Calculated properties

## methylated amorphous SiO2 (a model of SiOCH), with 2.8 Si-CH3 and 1.4 OH per nm², reaction O-H* + AlMe3 → O-AlMe2* + CH4 (AlMe3 = trimethylaluminium), 1.45 nm² cell
r2SCAN+rVV10 results
remark: one patch of a glass that a learned potential made; the slab may have a lower form
length of the new Al-O bond in the product: 1.71 angstrom

## freestanding (101)-oriented tetragonal HfO2 (P42/nmc) thin film with a thickness of 6 cation layers, orientation referred to a 3.6 Å × 3.6 Å × 5.2 Å cell, uncovered faces, each 45 Å² cell containing 1 Mg in place of central-layer Hf plus 1 O vacancy
r2SCAN+rVV10 results
remark: not checked against measurements; includes the doped film's leaving its phase
solution energy (taking up rock-salt MgO and giving off monoclinic HfO2): 0.059 eV per Mg
unsigned change in vacuum-level step relative to the undoped film: 0.14 eV

## gas-phase dissociative electron attachment e⁻ + SnCl3(OEt) → SnCl3 + OEt⁻
ωB97M-V//ωB97X-D3(BJ) results
remark: not checked against measurements
thermochemical reaction threshold ΔE(0 K): 1.48 eV

## vacuum-separated Hf0.5Zr0.5O2 (011) slab containing 8 cation planes and constructed from the non-centrosymmetric orthorhombic structure (space group Pca2_1), polar axis: c, ordering: alternate Hf and Zr planes, adsorbate loading per face: 1 NH3 per 37 Å²
r2SCAN+rVV10 results
remark: not checked against measurements; it may have no barrier to the lower form; only metastable
separation of cation layers 7 and 8 (layer 1 at the face with positive polarization charge): 1.576 angstrom

## gaseous Mo(MeCp)(CO), name: carbonyl(methylcyclopentadienyl)molybdenum
ωB97X-D3(BJ) results
remark: a ground state's spin is unsure
distance from the Mo centre to the nearest ligand C atom: 1.933 angstrom
center-to-ligand d_max(Mo–C): 2.339 angstrom
C-Mo-MeCp angle: 120 degrees

## dipolar dissociation (DD) channel e⁻ + VCl3(SH) → Cl⁻ + [VCl2(SH)]⁺ + e⁻ (gas phase)
r2SCAN-D4//ωB97X-D3(BJ) results
remark: not checked against measurements; the double hybrid and the other functionals disagree
thermochemical reaction threshold ΔE(0 K): 8.56 eV

## the first transition state in the aqueous oxidation of the Ge-H bond of GeH(SiH3)F-H (a cluster model of SiGe) by H2O2, 3 further explicit waters, etchant at 1 mol/L, multistep oxidation; at this point: Ge-O forms and 2 H transfers
ωB97M-V/SMD//B3LYP-D4 results
Wiberg index of the scissile Ge–H bond to the leaving group: 0.93
IAO-derived charge of the germanium center: 0.66 e
charge of the departing H atom in the intrinsic atomic orbital basis: -0.12 e
WBI of the forming Ge–O bond: 0.42

## amorphous In-Ga-Zn oxide (In:Ga:Zn = 2:1:2), Zn atom (bonded to 4 O; 3.11 Å from the defect) at interstitial H (charge +1; as a hydroxyl; nearest metals In at 2.5 Å, Zn at 2.7 Å, In at 2.8 Å, Ga at 2.9 Å and In at 3.1 Å)
LAK on r2SCAN geometries results
remark: such values missed their lab check; a learned potential made the glass
C_Q(⁶⁷Zn): -9.8 MHz

## Si(100)-(2×1), with one H on each dimer atom, Cl atom (in Cl3Ge; bonded to Ge; one of 3 alike) of reacted GeCl4 (split into Cl3Ge (on Si) and Cl (on Si)), coverage 0.85 per nm²
PBEsol ΔSCF on r2SCAN+rVV10 geometries results
remark: its lab check passed, but had no case like this; other products may be lower
chlorine 2p3/2 ionisation energy referred to the adsorbate-free surface's vacuum level after calibration against a single measured line: 203.63 eV

## reaction Ti(N(CH3)2)2Cl2(g) + Si3H8(g) → TiSi2(s) + 2 CH3NCH2(g) + SiCl2(g) + 5 H2(g)
rev-vdW-DF2 results
remark: this method missed its lab check, putting depositions too far uphill
ΔE_elec of reaction: 3.74 eV
ΔrG at 200 °C, pi = 1 bar for every gas: -0.20 eV
ΔrG at 300 °C, pi = 1 bar for every gas: -0.90 eV
ΔrG at 400 °C, pi = 1 bar for every gas: -1.61 eV

## a-In–Ga–Zn–O with cation ratio In:Ga:Zn = 4:1:1, In atom (bonded to 6 O at 2.12 to 2.39 Å), pristine structure from quench run 4
DFT (r2SCAN) results
remark: such values missed their lab check, which had only other elements; a learned potential made the glass
QCC C_Q for In-115: 221 MHz
asymmetry parameter of the nuclear quadrupole interaction: 0.54

## an isolated pair of neutral Kr and Ag atoms, lowest electronic state found, spin-unrestricted
scalar-relativistic r2SCAN results
twice the total spin projection (2S_z) at 0.3 Å: 1
twice the total spin projection (2S_z) at 0.35 Å: 1
twice the total spin projection (2S_z) at 0.45 Å: 3
twice the total spin projection (2S_z) at 0.5 Å: 3
twice the total spin projection (2S_z) at 0.6 Å: 1
twice the total spin projection (2S_z) at 0.7 Å: 1